## RhK3Ge (P4/nmm), (001) surface plane
RPBE results
adsorption energy of atomic hydrogen at the GGA-RPBE level: 0.07 eV

## NiLiSb (P-43m), (100) surface plane
RPBE results
adsorption energy of atomic hydrogen at the GGA-RPBE level: -0.20 eV